[r2SCAN+rVV10] α-cristobalite SiO2(101) with 4.9 single silanols per nm², reaction O-H* + O-WF5* → (O)2WF4* + HF (later ligand exchange; following O-H* + WF6 → O-WF5* + HF; the grafted W is bonded to one O of the surface), 1.63 nm² cell (remark: not checked against measurements): overall reaction energy, products separated = 0.78 eV, ΔEr at the best site identified, products at infinite separation = 0.58 eV, energy of reaction to the adsorbed products (desorption not included) = 0.82 eV, desorption energy of the gaseous product = -0.05 eV
[r2SCAN] IrAl [Pm-3m], vacancy-mediated migration of rhenium, Al-site substitutional–vacancy pair, vacancy also on the Al site (remark: not checked against measurements; the ideal crystal is unstable in this method): solute–vacancy binding energy (positive = attractive) = 0.24 eV
[r2SCAN on HSE06 geometries] wurtzite gallium mononitride [P6_3mc], technetium substitutional on gallium, charge +1, spin 1/2, about Cs symmetry, nucleus: Ga with 4 N at 1.92 to 2.01 Å, 3.12 Å from the atom with the most spin (remark: the isotropic part lacks core polarization; in a test radical the isotropic part was over 25% off the all-electron value): ⁶⁹Ga isotropic hyperfine coupling = 99.1 MHz, axial hyperfine coupling constant b of ⁶⁹Ga (with A∥ = a + 2b) = 6.81 MHz
[r2SCAN] amorphous Ru37Ta37N26 with one Ru atom replaced by Pd, sample mean, one value per site (remark: a learned potential made the glass): electrons lost by Pd according to Bader charge analysis = -0.65 e, volume of the Bader basin of Pd = 17.0 Å3, on-site magnetic moment of Pd = 0 μ_B, distance from Pd to its nearest neighbor = 2.53 Å
[r2SCAN] W replacing Ni at the Σ9 (221) symmetric tilt boundary about [1-10] in CsCl-type NiAl, replacing Ni at the most open boundary site, coverage of one solute atom per 0.74 nm² (remark: not checked against measurements): energy of the segregated solute minus that of the solute on a substitutional site in bulk NiAl = -0.17 eV
[optB86b-vdW on r2SCAN geometries] rhodium monosilicide [Pnma], titanium substitutional on rhodium, rich limits from the elemental reference phases or the onset of spontaneous vacancy formation, neglecting secondary compound phases (remark: not checked against measurements): Ti impurity formation energy in the Rh-rich limit, referenced to bulk Ti = 0.94 eV, Ti impurity formation energy in the Si-rich limit, referenced to bulk Ti = -0.63 eV
[r2SCAN] F-43m AlP containing 3.8×10²⁰ cm⁻³ of Se_P defects (1.56% of P sites), periodically doped with neutral impurities, r2SCAN cell parameters from before doping, excluding SOC (remark: the same calculation in HSE06 missed its lab check): calculated shift in band-gap energy when the undoped host is given as many electrons, balanced by a uniform positive background charge = -0.005 eV, conductivity effective mass of the undoped host with an equal electron concentration in jellium = 0.386 mₑ, unscreened Drude plasma energy with the dopants replaced by jellium at the same free-electron density = 1.16 eV
[PBEsol ΔSCF on HSE06 geometries] SiO2/Si(110) interface, O atom (bonded to 2 Si at 1.61 to 1.63 Å with an angle of 150°; 2.5 Å from the defect's centre; 0.2 Å into the amorphous SiO2 from the interface) at interstitial H (charge +1; 1.3 Å into the Si from the interface) in a stack (remark: atoms' shifts narrowly missed their lab check; one small model of the interface): O 1s XPS peak shift toward higher binding energy from the average position inside the amorphous SiO2 before the defect is introduced = -0.24 eV, O 1s initial-state shift with respect to the average binding energy in the interior of the amorphous SiO2 without the defect = 0.84 eV, O 1s CLS, screening part (ref. mean line inside defect-free a-SiO2) = -1.08 eV
[RPBE on r2SCAN+rVV10 geometries] ferroelectric Pca2_1 Hf0.5Zr0.5O2(001) film sandwiched between Ta-terminated TaN(111) electrodes under short-circuit conditions, 8-cation-layer single-domain film, chemically ordered alloy, rock-salt TaN electrodes strained to match it, abrupt interfaces, polarization relative to cubic fluorite, N-enriched top interface (1/2 atom added per outermost cation), polarized toward the bottom electrode (remark: not checked against measurements; an electrode reconstructed): out-of-plane electric field E_film (negative if opposed to the polarization P) = 4.2 MV/cm
[r2SCAN] gallium monophosphide [F-43m], P-site C at the 30° Ga-core Shockley partial, Burgers vector 1/6⟨112⟩, line along ⟨110⟩, glide plane (111), core structure: glide set, with its core atoms paired along the line, one defect per 15.4 Å of line (remark: not checked against measurements; includes the potential of a charged line, which depends on the cell): charge transition level ε(+1/-1) at the dislocation core, relative to the bulk VBM = 0.81 eV
[HSE06] Ti_Mo in free-standing monolayer 2H-MoS2 under 4% biaxial tensile strain (remark: such values missed their lab check): (0/-) thermodynamic transition level above the valence band edge = 0.65 eV, (0/-) thermodynamic transition level below the conduction band edge = 0.64 eV, absolute (0/-1) transition level (vacuum level = 0) = -5.51 eV, (-/2-) thermodynamic transition level above the valence band edge = 1.58 eV, (-/2-) thermodynamic transition level below the conduction band edge = -0.30 eV, absolute (-1/-2) transition level (vacuum level = 0) = -4.57 eV
[r2SCAN] amorphous In-Ga oxide (In:Ga = 1:1), O atom (bonded to 3 Ga; 3.81 Å from the defect) at an O vacancy (charge +2; the missing O was bonded to 1 In and 2 Ga; nearest metals In at 2.2 Å, Ga at 2.4 Å, Ga at 2.8 Å, In at 2.9 Å and In at 3.4 Å) (remark: such values missed their lab check; a learned potential made the glass; includes a lasting rearrangement of the glass): NQCC C_Q for ¹⁷O = 4.94 MHz, asymmetry parameter η of the electric field gradient tensor = 0.57
[LAK on r2SCAN geometries] amorphous In-Ga-Zn oxide (In:Ga:Zn = 3:2:1), O atom (bonded to 3 In and 1 Zn; 2.56 Å from the defect) at an O vacancy holding one H (charge +1; as H on metal; the missing O was bonded to 1 In, 1 Ga and 2 Zn; nearest metals Ga at 1.9 Å, Zn at 2.3 Å, In at 2.5 Å, Zn at 2.6 Å and Ga at 3.2 Å) (remark: such values missed their lab check; a learned potential made the glass; includes a lasting rearrangement of the glass): NQCC C_Q for ¹⁷O = -2.84 MHz
[r2SCAN] amorphous In-Ga-O with In:Ga = 1:2, In atom (bonded to 6 O; 3.92 Å from the defect) at an O vacancy holding two H (charge 0; as two H on metals; the missing O was bonded to 2 Ga; nearest metals Ga at 1.7 Å, Ga at 1.9 Å, Ga at 2.6 Å, In at 3.4 Å and In at 3.5 Å) (remark: such values missed their lab check, which had only other elements; a learned potential made the glass; includes a lasting rearrangement of the glass): C_Q(¹¹⁵In) = -270 MHz, asymmetry parameter η of the electric field gradient tensor = 0.64
[r2SCAN+rVV10] a-CaMgSi2O6, one N2 molecule, energetically preferred site in one glass model, centered 1.94 Å from the nearest atom of the unperturbed network, closest approach N–Mg at 2.33 Å, guest at rest (remark: a learned potential made the glass; bonds of the glass change): ω_harm of the guest (highest mode, fixed host) = 2470 cm^-1, 2nd highest harmonic eigenfrequency of the guest with the glass immobilised = 310 cm^-1, 3rd highest harmonic eigenfrequency of the guest with the glass immobilised = 280 cm^-1, rigid-host harmonic frequency ω of guest mode 4 (in descending order of frequency) = 190 cm^-1, rigid-host harmonic frequency ω of guest mode 5 (in descending order of frequency) = 160 cm^-1, rigid-host harmonic frequency ω of guest mode 6 (in descending order of frequency) = 110 cm^-1
[RPBE + transition-state theory with r2SCAN vibrations] Mo adatom on Al/Mo-terminated A15 Mo3Al(100), non-reconstructed surface, lowest-γ termination (remark: the same calculation in r2SCAN missed its lab check on pure metals' adatoms; a lower path may exist; this ideal face wouldn't be stable in equilibrium): log₁₀[D/(cm² s⁻¹)] of the defect itself at 300 °C in the slower of two perpendicular surface directions = -20.4, log10 δD (surface mass transport, cm³/s, 100 °C, slower of two perpendicular surface axes, stoichiometric crystal) = -46.4, log10 δD (surface mass transport, cm³/s, 300 °C, slower of two perpendicular surface axes, stoichiometric crystal) = -33.8, log10 δD (surface mass transport, cm³/s, 400 °C, slower of two perpendicular surface axes, stoichiometric crystal) = -30.3